Calculations on Sr2Ca (#139) with HSE yield a calculated VBM–CBM gap of 0.00 eV.
With WC, we obtain for CdZn2S2Te (#156) a calculated VBM–CBM gap of 0.35 eV.
Calculations on the VRh4Pt4 (1 1 0) surface (#139) (11.5 Å film) with HISS yield a calculated VBM–CBM gap of 0.00 eV.
With GGA-PBEsol, we obtain for Cu2RhSe4 (#10) a calculated VBM–CBM gap of 0.00 eV.
Calculations on the (10-10) surface of Sc6Zr2Ag (P-62m) (21.8 Å film) with HSE yield a calculated VBM–CBM gap of 0.00 eV.
With DFT-LDA, we obtain for MgMnTe2 (#115) (remark: not the ground state) a calculated VBM–CBM gap of 0.24 eV.
With GGA-PBEsol, we obtain for Mg4HfZrTi2O12 (R3) a calculated VBM–CBM gap of 3.48 eV.
With GGA-PBEsol, we obtain for a (11-20) thin film of KBaBi (about 12 Å thick, with Rb for the outermost K) a calculated VBM–CBM gap of 0.00 eV.
Calculations on an isolated sheet of InNbO3 (#148) (1 layer) with r2SCAN+rVV10 yield a calculated VBM–CBM gap of 2.64 eV.
Calculations on the Fe5Si (1 0 1) surface (#123) (10.6 Å film) with GGA-PBEsol yield a calculated VBM–CBM gap of 0.00 eV.
With DFT-LDA, we obtain for ZrTi2Ir2RhIn3 (#38) a calculated VBM–CBM gap of 0.00 eV.
With r2SCAN+rVV10, we obtain for FePt3Ga (#15) a calculated VBM–CBM gap of 0.00 eV.
Calculations on the LaRhGa (1 0 0) surface (#129) (4.3 Å film) with PBEsol+DMFT yield a calculated VBM–CBM gap of 0.00 eV.
Calculations on the Sc2CrH6 (1 1 1) surface (#225) (3.7 Å film) with HISS yield a calculated VBM–CBM gap of 1.65 eV.
With r²SCAN, we obtain for the Sc2SbTe (11-20) surface (#160) (6.0 Å film) a calculated VBM–CBM gap of 0.00 eV.
With HSE, we obtain for the La2Ru2Ga2C (1 0 0) surface (#12) (12.9 Å film) a calculated VBM–CBM gap of 0.00 eV.
Calculations on the (010) surface of Cd2SeTe (Cm) (6.7 Å film) with HSE yield a calculated VBM–CBM gap of 2.44 eV.
With HSE, we obtain for the RhPt3 (1 0 0) surface (#139) (9.7 Å film) a calculated VBM–CBM gap of 0.00 eV.
With r2SCAN+rVV10, we obtain for the Na2PdH6 (1 1 1) surface (#225) (4.2 Å film) a calculated VBM–CBM gap of 3.91 eV.
Calculations on the Pt3Ag5 (1 1 0) surface (#123) (7.9 Å film) with GGA-PBEsol yield a calculated VBM–CBM gap of 0.00 eV.
Calculations on Zn2CuAl2Te6 (#1) with DFT-LDA yield a calculated VBM–CBM gap of 0.00 eV.
Calculations on W2Mo (#63) with r²SCAN yield a calculated VBM–CBM gap of 0.00 eV.
Calculations on the Mn3Fe2Co2 (11-20) surface (#160) (3.6 Å film) with GGA-PBEsol (remark: doubtful) yield a calculated VBM–CBM gap of 0.00 eV.
Calculations on the Rb2AgRhCl6 (1 1 0) surface (#225) (7.0 Å film) with HSE12s yield a calculated VBM–CBM gap of 2.65 eV.
Calculations on the VMo4Si3 (1 0 1) surface (#140) (8.6 Å film) with HSE yield a calculated VBM–CBM gap of 0.00 eV.
When bulk PtGe2 (Pnnm) is measured, the band gap is 0 eV (metallic, no gap). Calculations on the (311) surface of PtGe2 (Fm-3m) (9.0 Å film) with r²SCAN yield a calculated VBM–CBM gap of 0.00 eV.
With GAM, we obtain for Ta2VMn2Co (#63) a calculated VBM–CBM gap of 0.00 eV.
Calculations on the Nb2RuCo3 (10-10) surface (#194) (12.4 Å film) with HSE yield a calculated VBM–CBM gap of 0.00 eV.
With MS1, we obtain for the (100) surface of TiNiGeSi (Pmn21) (5.8 Å film) a calculated VBM–CBM gap of 0.00 eV.
When bulk BaO (NaCl structure, Fm-3m) is measured, the band gap is 3.98 eV (2 K, direct, at X). With HSE, we obtain for the NiAs-type BaO (10-10) surface (#194) (9.7 Å film) a calculated VBM–CBM gap of 1.73 eV.
Calculations on Au3Zn7Cu (Cm) with HSE yield a calculated VBM–CBM gap of 0.00 eV.
With HSE, we obtain for Mn2CoBi3S6 (#12) a calculated VBM–CBM gap of 0.00 eV.